Relaxed structures from a DFT study of these cases, among others:
- a bilayer of WSiGeN4 (N-Si-N-W-N-Ge-N from the bottom) on WSiGeN4 (N-Ge-N-W-N-Si-N from the bottom) in AbBcBbA BaAcAaB stacking; sites lettered from the bottom, anions in capitals
- a bilayer of WSiGeN4 (N-Si-N-W-N-Ge-N from the bottom) on WSiGeN4 (N-Ge-N-W-N-Si-N from the bottom) in AbBcBbA CbBaBbC stacking; sites lettered from the bottom, anions in capitals
- a bilayer of WSiGeN4 (N-Si-N-W-N-Ge-N from the bottom) on WSiGeN4 (N-Ge-N-W-N-Si-N from the bottom) midway between AbBcBbA BaAcAaB and AbBcBbA CbBaBbC stacking; sites lettered from the bottom, anions in capitals
- a bilayer of WSiGeN4 (N-Si-N-W-N-Ge-N from the bottom) on WSiGeN4 (N-Ge-N-W-N-Si-N from the bottom) in AbBcBbA AcCbCcA stacking; sites lettered from the bottom, anions in capitals
- a bilayer of WSiGeN4 (N-Si-N-W-N-Ge-N from the bottom) on WSiGeN4 (N-Ge-N-W-N-Si-N from the bottom) sliding from AbBcBbA BaAcAaB to AbBcBbA CbBaBbC stacking; sites lettered from the bottom, anions in capitals
- a bilayer of WSiGeN4 (N-Si-N-W-N-Ge-N from the bottom) on WSiGeN4 (N-Ge-N-W-N-Si-N from the bottom) with its upper layer shifted 1/6 of the cell's long diagonal from AbBcBbA AcCbCcA stacking; sites lettered from the bottom, anions in capitals
- a bilayer of WSiGeN4 (N-Si-N-W-N-Ge-N from the bottom) on WSiGeN4 (N-Ge-N-W-N-Si-N from the bottom) with its upper layer shifted 5/12 of the cell's long diagonal from AbBcBbA AcCbCcA stacking; sites lettered from the bottom, anions in capitals
- a bilayer of WSiGeN4 (N-Si-N-W-N-Ge-N from the bottom) on WSiGeN4 (N-Ge-N-W-N-Si-N from the bottom) with its upper layer shifted 7/12 of the cell's long diagonal from AbBcBbA AcCbCcA stacking; sites lettered from the bottom, anions in capitals

They can include metastable forms, forms that only their symmetry keeps from distorting, and reference structures, such as a clean host or a free molecule. Many lattices were held, and may come from another functional.

A free-standing sheet (2 Ge, 8 N, 2 Si and 2 W atoms), relaxed in r2SCAN+rVV10:
14
Lattice="2.5501 -1.4723 0 2.5501 1.4723 0 0 0 32" pbc="T T F"
N 0 0 7.078
Ge 1.7 0 7.703
N 1.7 0 9.554
W 3.4 0 10.79
N 1.7 0 12.031
Si 1.7 0 13.768
N 0 0 14.239
N 0 0 17.761
Si 3.4 0 18.232
N 3.4 0 19.969
W 1.7 0 21.21
N 3.4 0 22.446
Ge 3.4 0 24.297
N 0 0 24.922

A free-standing sheet (2 Ge, 8 N, 2 Si and 2 W atoms), relaxed in r2SCAN+rVV10 with the layers' lateral shift held:
14
Lattice="2.5501 -1.4723 0 2.5501 1.4723 0 0 0 32" pbc="T T F"
N 0.014 0 7.232
Ge 1.714 0 7.857
N 1.704 0 9.708
W 3.402 0 10.944
N 1.699 0 12.184
Si 1.684 0 13.92
N 5.082 0 14.391
N 0.868 0 17.609
Si 4.266 0 18.08
N 4.251 0 19.816
W 2.548 0 21.056
N 4.246 0 22.292
Ge 4.236 0 24.143
N 0.836 0 24.768

A free-standing sheet (2 Ge, 8 N, 2 Si and 2 W atoms), relaxed in r2SCAN+rVV10:
14
Lattice="2.5501 -1.4723 0 2.5501 1.4723 0 0 0 32" pbc="T T F"
N 0 0 7.417
Ge 1.7 0 8.042
N 1.7 0 9.893
W 3.4 0 11.128
N 1.7 0 12.369
Si 1.7 0 14.105
N 0 0 14.572
N 1.7 0 17.428
Si 0 0 17.895
N 0 0 19.631
W 3.4 0 20.872
N 0 0 22.107
Ge 0 0 23.958
N 1.7 0 24.583

A free-standing sheet (2 Ge, 8 N, 2 Si and 2 W atoms), relaxed in r2SCAN+rVV10 with the layers' lateral shift held:
14
Lattice="2.5501 -1.4723 0 2.5501 1.4723 0 0 0 32" pbc="T T F"
N 5.088 0 7.371
Ge 1.687 0 7.996
N 1.697 0 9.847
W 3.399 0 11.083
N 1.701 0 12.323
Si 1.714 0 14.059
N 0.015 0 14.528
N 2.11 0 17.472
Si 0.411 0 17.941
N 0.424 0 19.677
W 3.827 0 20.917
N 0.428 0 22.153
Ge 0.438 0 24.004
N 2.138 0 24.629

A free-standing sheet (2 Ge, 8 N, 2 Si and 2 W atoms), relaxed in r2SCAN+rVV10 with the layers' lateral shift held:
14
Lattice="2.5501 -1.4723 0 2.5501 1.4723 0 0 0 32" pbc="T T F"
N 5.093 0 7.294
Ge 1.693 0 7.919
N 1.698 0 9.77
W 3.399 0 11.006
N 1.7 0 12.246
Si 1.709 0 13.983
N 0.009 0 14.454
N 2.541 0 17.546
Si 0.841 0 18.017
N 0.85 0 19.754
W 4.251 0 20.994
N 0.852 0 22.23
Ge 0.857 0 24.081
N 2.557 0 24.706

A free-standing sheet (2 Ge, 8 N, 2 Si and 2 W atoms), relaxed in r2SCAN+rVV10 with the layers' lateral shift held:
14
Lattice="2.5501 -1.4723 0 2.5501 1.4723 0 0 0 32" pbc="T T F"
N 5.099 0 7.268
Ge 1.699 0 7.893
N 1.7 0 9.744
W 3.4 0 10.98
N 1.7 0 12.221
Si 1.702 0 13.957
N 0.001 0 14.429
N 2.974 0 17.571
Si 1.273 0 18.043
N 1.275 0 19.779
W 4.675 0 21.02
N 1.275 0 22.256
Ge 1.276 0 24.107
N 2.976 0 24.732

A free-standing sheet (2 Ge, 8 N, 2 Si and 2 W atoms), relaxed in r2SCAN+rVV10:
14
Lattice="2.5501 -1.4723 0 2.5501 1.4723 0 0 0 32" pbc="T T F"
N 0 0 7.279
Ge 1.7 0 7.903
N 1.7 0 9.754
W 3.4 0 10.99
N 1.7 0 12.23
Si 1.7 0 13.967
N 0 0 14.438
N 3.4 0 17.562
Si 1.7 0 18.033
N 1.7 0 19.77
W 0 0 21.01
N 1.7 0 22.246
Ge 1.7 0 24.097
N 3.4 0 24.721

A free-standing sheet (2 Ge, 8 N, 2 Si and 2 W atoms), relaxed in r2SCAN+rVV10 with the layers' lateral shift held:
14
Lattice="2.5501 -1.4723 0 2.5501 1.4723 0 0 0 32" pbc="T T F"
N 5.092 0 7.196
Ge 1.692 0 7.821
N 1.698 0 9.672
W 3.399 0 10.907
N 1.701 0 12.148
Si 1.708 0 13.884
N 0.01 0 14.355
N 4.241 0 17.645
Si 2.542 0 18.116
N 2.549 0 19.852
W 0.851 0 21.093
N 2.552 0 22.328
Ge 2.558 0 24.179
N 4.258 0 24.804

A free-standing sheet (2 Ge, 8 N, 2 Si and 2 W atoms), relaxed in rev-vdW-DF2:
14
Lattice="2.5625 -1.4794 0 2.5625 1.4794 0 0 0 32" pbc="T T F"
N 0 0 7.052
Ge 1.708 0 7.69
N 1.708 0 9.555
W 3.417 0 10.791
N 1.708 0 12.031
Si 1.708 0 13.779
N 0 0 14.256
N 0 0 17.744
Si 3.417 0 18.221
N 3.417 0 19.969
W 1.708 0 21.209
N 3.417 0 22.445
Ge 3.417 0 24.31
N 0 0 24.948

A free-standing sheet (2 Ge, 8 N, 2 Si and 2 W atoms), relaxed in rev-vdW-DF2 with the layers' lateral shift held:
14
Lattice="2.5625 -1.4794 0 2.5625 1.4794 0 0 0 32" pbc="T T F"
N 0.014 0 7.183
Ge 1.723 0 7.821
N 1.712 0 9.686
W 3.418 0 10.922
N 1.707 0 12.162
Si 1.693 0 13.91
N 5.107 0 14.386
N 0.872 0 17.614
Si 4.286 0 18.09
N 4.272 0 19.838
W 2.561 0 21.078
N 4.267 0 22.314
Ge 4.257 0 24.179
N 0.84 0 24.817

A free-standing sheet (2 Ge, 8 N, 2 Si and 2 W atoms), relaxed in rev-vdW-DF2:
14
Lattice="2.5625 -1.4794 0 2.5625 1.4794 0 0 0 32" pbc="T T F"
N 0 0 7.372
Ge 1.708 0 8.01
N 1.708 0 9.875
W 3.417 0 11.111
N 1.708 0 12.351
Si 1.708 0 14.098
N 0 0 14.572
N 1.708 0 17.428
Si 0 0 17.902
N 0 0 19.649
W 3.417 0 20.889
N 0 0 22.125
Ge 0 0 23.99
N 1.708 0 24.628

A free-standing sheet (2 Ge, 8 N, 2 Si and 2 W atoms), relaxed in rev-vdW-DF2 with the layers' lateral shift held:
14
Lattice="2.5625 -1.4794 0 2.5625 1.4794 0 0 0 32" pbc="T T F"
N 5.113 0 7.325
Ge 1.696 0 7.963
N 1.705 0 9.828
W 3.415 0 11.064
N 1.709 0 12.304
Si 1.722 0 14.051
N 0.015 0 14.526
N 2.121 0 17.474
Si 0.413 0 17.949
N 0.426 0 19.696
W 3.845 0 20.936
N 0.43 0 22.172
Ge 0.439 0 24.037
N 2.148 0 24.675

A free-standing sheet (2 Ge, 8 N, 2 Si and 2 W atoms), relaxed in rev-vdW-DF2 with the layers' lateral shift held:
14
Lattice="2.5625 -1.4794 0 2.5625 1.4794 0 0 0 32" pbc="T T F"
N 5.117 0 7.248
Ge 1.701 0 7.886
N 1.706 0 9.751
W 3.415 0 10.987
N 1.709 0 12.227
Si 1.717 0 13.975
N 0.009 0 14.452
N 2.553 0 17.548
Si 0.845 0 18.025
N 0.854 0 19.773
W 4.272 0 21.013
N 0.856 0 22.249
Ge 0.862 0 24.114
N 2.57 0 24.752

A free-standing sheet (2 Ge, 8 N, 2 Si and 2 W atoms), relaxed in rev-vdW-DF2 with the layers' lateral shift held:
14
Lattice="2.5625 -1.4794 0 2.5625 1.4794 0 0 0 32" pbc="T T F"
N 5.124 0 7.226
Ge 1.707 0 7.864
N 1.708 0 9.729
W 3.416 0 10.964
N 1.708 0 12.204
Si 1.71 0 13.952
N 0.002 0 14.43
N 2.988 0 17.57
Si 1.279 0 18.048
N 1.281 0 19.796
W 4.698 0 21.036
N 1.282 0 22.271
Ge 1.283 0 24.136
N 2.991 0 24.774

A free-standing sheet (2 Ge, 8 N, 2 Si and 2 W atoms), relaxed in rev-vdW-DF2:
14
Lattice="2.5625 -1.4794 0 2.5625 1.4794 0 0 0 32" pbc="T T F"
N 0 0 7.228
Ge 1.708 0 7.866
N 1.708 0 9.731
W 3.417 0 10.967
N 1.708 0 12.207
Si 1.708 0 13.954
N 0 0 14.433
N 3.417 0 17.567
Si 1.708 0 18.046
N 1.708 0 19.793
W 0 0 21.033
N 1.708 0 22.269
Ge 1.708 0 24.134
N 3.417 0 24.772

A free-standing sheet (2 Ge, 8 N, 2 Si and 2 W atoms), relaxed in rev-vdW-DF2 with the layers' lateral shift held:
14
Lattice="2.5625 -1.4794 0 2.5625 1.4794 0 0 0 32" pbc="T T F"
N 5.118 0 7.144
Ge 1.701 0 7.782
N 1.707 0 9.647
W 3.416 0 10.883
N 1.709 0 12.123
Si 1.715 0 13.87
N 0.009 0 14.348
N 4.262 0 17.652
Si 2.555 0 18.13
N 2.562 0 19.877
W 0.855 0 21.117
N 2.564 0 22.353
Ge 2.569 0 24.218
N 4.278 0 24.856

A free-standing sheet (2 Ge, 8 N, 2 Si and 2 W atoms), relaxed in optB86b-vdW:
14
Lattice="2.5612 -1.4787 0 2.5612 1.4787 0 0 0 32" pbc="T T F"
N 0 0 7.053
Ge 1.707 0 7.693
N 1.707 0 9.557
W 3.415 0 10.793
N 1.707 0 12.034
Si 1.707 0 13.782
N 0 0 14.262
N 0 0 17.738
Si 3.415 0 18.218
N 3.415 0 19.966
W 1.707 0 21.207
N 3.415 0 22.443
Ge 3.415 0 24.307
N 0 0 24.947

A free-standing sheet (2 Ge, 8 N, 2 Si and 2 W atoms), relaxed in optB86b-vdW with the layers' lateral shift held:
14
Lattice="2.5612 -1.4787 0 2.5612 1.4787 0 0 0 32" pbc="T T F"
N 0.015 0 7.183
Ge 1.722 0 7.823
N 1.711 0 9.686
W 3.417 0 10.923
N 1.706 0 12.163
Si 1.691 0 13.911
N 5.104 0 14.391
N 0.872 0 17.609
Si 4.285 0 18.089
N 4.27 0 19.837
W 2.559 0 21.077
N 4.265 0 22.314
Ge 4.254 0 24.177
N 0.839 0 24.817

A free-standing sheet (2 Ge, 8 N, 2 Si and 2 W atoms), relaxed in optB86b-vdW:
14
Lattice="2.5612 -1.4787 0 2.5612 1.4787 0 0 0 32" pbc="T T F"
N 0 0 7.371
Ge 1.707 0 8.01
N 1.707 0 9.874
W 3.415 0 11.11
N 1.707 0 12.351
Si 1.707 0 14.099
N 0 0 14.576
N 1.707 0 17.424
Si 0 0 17.901
N 0 0 19.649
W 3.415 0 20.89
N 0 0 22.126
Ge 0 0 23.99
N 1.707 0 24.629

A free-standing sheet (2 Ge, 8 N, 2 Si and 2 W atoms), relaxed in optB86b-vdW with the layers' lateral shift held:
14
Lattice="2.5612 -1.4787 0 2.5612 1.4787 0 0 0 32" pbc="T T F"
N 5.11 0 7.324
Ge 1.695 0 7.964
N 1.704 0 9.827
W 3.413 0 11.064
N 1.708 0 12.305
Si 1.721 0 14.053
N 0.015 0 14.53
N 2.119 0 17.47
Si 0.413 0 17.947
N 0.426 0 19.695
W 3.843 0 20.936
N 0.43 0 22.173
Ge 0.439 0 24.036
N 2.147 0 24.676

A free-standing sheet (2 Ge, 8 N, 2 Si and 2 W atoms), relaxed in optB86b-vdW with the layers' lateral shift held:
14
Lattice="2.5612 -1.4787 0 2.5612 1.4787 0 0 0 32" pbc="T T F"
N 5.115 0 7.249
Ge 1.7 0 7.888
N 1.705 0 9.752
W 3.414 0 10.988
N 1.708 0 12.229
Si 1.717 0 13.977
N 0.009 0 14.457
N 2.552 0 17.543
Si 0.845 0 18.023
N 0.853 0 19.771
W 4.27 0 21.012
N 0.856 0 22.248
Ge 0.861 0 24.112
N 2.569 0 24.751

A free-standing sheet (2 Ge, 8 N, 2 Si and 2 W atoms), relaxed in optB86b-vdW with the layers' lateral shift held:
14
Lattice="2.5612 -1.4787 0 2.5612 1.4787 0 0 0 32" pbc="T T F"
N 5.121 0 7.226
Ge 1.706 0 7.866
N 1.707 0 9.73
W 3.415 0 10.966
N 1.707 0 12.207
Si 1.709 0 13.955
N 0.002 0 14.435
N 2.986 0 17.565
Si 1.279 0 18.045
N 1.281 0 19.793
W 4.696 0 21.034
N 1.281 0 22.27
Ge 1.282 0 24.134
N 2.989 0 24.774

A free-standing sheet (2 Ge, 8 N, 2 Si and 2 W atoms), relaxed in optB86b-vdW:
14
Lattice="2.5612 -1.4787 0 2.5612 1.4787 0 0 0 32" pbc="T T F"
N 0 0 7.229
Ge 1.707 0 7.868
N 1.707 0 9.732
W 3.415 0 10.968
N 1.707 0 12.209
Si 1.707 0 13.957
N 0 0 14.438
N 3.415 0 17.562
Si 1.707 0 18.043
N 1.707 0 19.791
W 0 0 21.032
N 1.707 0 22.268
Ge 1.707 0 24.132
N 3.415 0 24.771

A free-standing sheet (2 Ge, 8 N, 2 Si and 2 W atoms), relaxed in optB86b-vdW with the layers' lateral shift held:
14
Lattice="2.5612 -1.4787 0 2.5612 1.4787 0 0 0 32" pbc="T T F"
N 5.115 0 7.145
Ge 1.7 0 7.784
N 1.706 0 9.648
W 3.414 0 10.884
N 1.708 0 12.125
Si 1.715 0 13.873
N 0.009 0 14.353
N 4.26 0 17.647
Si 2.554 0 18.127
N 2.56 0 19.875
W 0.854 0 21.116
N 2.563 0 22.352
Ge 2.568 0 24.216
N 4.276 0 24.855

A free-standing sheet (2 Ge, 8 N, 2 Si and 2 W atoms), relaxed in LDA:
14
Lattice="2.5396 -1.4662 0 2.5396 1.4662 0 0 0 32" pbc="T T F"
N 0 0 7.062
Ge 1.693 0 7.682
N 1.693 0 9.528
W 3.386 0 10.751
N 1.693 0 11.977
Si 1.693 0 13.712
N 0 0 14.182
N 0 0 17.818
Si 3.386 0 18.288
N 3.386 0 20.023
W 1.693 0 21.249
N 3.386 0 22.472
Ge 3.386 0 24.318
N 0 0 24.938

A free-standing sheet (2 Ge, 8 N, 2 Si and 2 W atoms), relaxed in LDA with the layers' lateral shift held:
14
Lattice="2.5396 -1.4662 0 2.5396 1.4662 0 0 0 32" pbc="T T F"
N 0.011 0 7.236
Ge 1.704 0 7.856
N 1.696 0 9.702
W 3.387 0 10.924
N 1.692 0 12.15
Si 1.681 0 13.886
N 5.066 0 14.355
N 0.86 0 17.645
Si 4.244 0 18.114
N 4.233 0 19.85
W 2.538 0 21.076
N 4.23 0 22.298
Ge 4.222 0 24.144
N 0.836 0 24.764

A free-standing sheet (2 Ge, 8 N, 2 Si and 2 W atoms), relaxed in LDA:
14
Lattice="2.5396 -1.4662 0 2.5396 1.4662 0 0 0 32" pbc="T T F"
N 0 0 7.485
Ge 1.693 0 8.106
N 1.693 0 9.952
W 3.386 0 11.174
N 1.693 0 12.401
Si 1.693 0 14.136
N 0 0 14.602
N 1.693 0 17.398
Si 0 0 17.864
N 0 0 19.599
W 3.386 0 20.826
N 0 0 22.048
Ge 0 0 23.894
N 1.693 0 24.515

A free-standing sheet (2 Ge, 8 N, 2 Si and 2 W atoms), relaxed in LDA with the layers' lateral shift held:
14
Lattice="2.5396 -1.4662 0 2.5396 1.4662 0 0 0 32" pbc="T T F"
N 5.067 0 7.426
Ge 1.68 0 8.046
N 1.69 0 9.892
W 3.384 0 11.115
N 1.694 0 12.341
Si 1.707 0 14.076
N 0.015 0 14.543
N 2.101 0 17.457
Si 0.409 0 17.924
N 0.423 0 19.659
W 3.811 0 20.885
N 0.427 0 22.108
Ge 0.436 0 23.954
N 2.129 0 24.574

A free-standing sheet (2 Ge, 8 N, 2 Si and 2 W atoms), relaxed in LDA with the layers' lateral shift held:
14
Lattice="2.5396 -1.4662 0 2.5396 1.4662 0 0 0 32" pbc="T T F"
N 5.072 0 7.326
Ge 1.686 0 7.947
N 1.691 0 9.792
W 3.385 0 11.015
N 1.693 0 12.241
Si 1.702 0 13.976
N 0.009 0 14.446
N 2.531 0 17.554
Si 0.838 0 18.024
N 0.846 0 19.759
W 4.234 0 20.985
N 0.849 0 22.208
Ge 0.854 0 24.053
N 2.547 0 24.674

A free-standing sheet (2 Ge, 8 N, 2 Si and 2 W atoms), relaxed in LDA with the layers' lateral shift held:
14
Lattice="2.5396 -1.4662 0 2.5396 1.4662 0 0 0 32" pbc="T T F"
N 5.078 0 7.282
Ge 1.691 0 7.902
N 1.693 0 9.748
W 3.386 0 10.971
N 1.693 0 12.197
Si 1.695 0 13.932
N 0.002 0 14.402
N 2.961 0 17.598
Si 1.268 0 18.068
N 1.27 0 19.803
W 4.656 0 21.029
N 1.27 0 22.252
Ge 1.271 0 24.098
N 2.965 0 24.718

A free-standing sheet (2 Ge, 8 N, 2 Si and 2 W atoms), relaxed in LDA:
14
Lattice="2.5396 -1.4662 0 2.5396 1.4662 0 0 0 32" pbc="T T F"
N 0 0 7.282
Ge 1.693 0 7.903
N 1.693 0 9.748
W 3.386 0 10.971
N 1.693 0 12.197
Si 1.693 0 13.932
N 0 0 14.403
N 3.386 0 17.597
Si 1.693 0 18.068
N 1.693 0 19.803
W 0 0 21.029
N 1.693 0 22.252
Ge 1.693 0 24.097
N 3.386 0 24.718

A free-standing sheet (2 Ge, 8 N, 2 Si and 2 W atoms), relaxed in LDA with the layers' lateral shift held:
14
Lattice="2.5396 -1.4662 0 2.5396 1.4662 0 0 0 32" pbc="T T F"
N 5.075 0 7.182
Ge 1.689 0 7.802
N 1.692 0 9.648
W 3.386 0 10.871
N 1.694 0 12.097
Si 1.698 0 13.832
N 0.005 0 14.302
N 4.227 0 17.698
Si 2.535 0 18.168
N 2.539 0 19.903
W 0.847 0 21.129
N 2.541 0 22.352
Ge 2.544 0 24.198
N 4.237 0 24.818

A free-standing sheet (2 Ge, 8 N, 2 Si and 2 W atoms), relaxed in r2SCAN+rVV10 with the layers' lateral shift held:
14
Lattice="2.5501 -1.4723 0 2.5501 1.4723 0 0 0 32" pbc="T T F"
N 2.545 1.462 7.256
Ge 1.695 -0.01 7.881
N 1.698 -0.003 9.732
W 3.399 -0.001 10.968
N 1.7 0.002 12.208
Si 1.706 0.011 13.945
N 2.556 -1.46 14.416
N 2.544 0.356 17.584
Si 0.844 0.358 18.055
N 0.85 0.366 19.792
W 4.251 0.369 21.032
N 0.852 0.371 22.268
Ge 0.855 0.378 24.119
N 2.555 0.378 24.744
